DFT results

crystal  symmetry  functional  remark  mean density of states in a window of roughly ±0.2 eV centred on E<sub>F</sub> [states/eV per atom]
ZrTi3Si2  Fmm2  PBEsol  doubtful: the average over energy may be far from the value at the Fermi level itself, and can even change the other way  0.585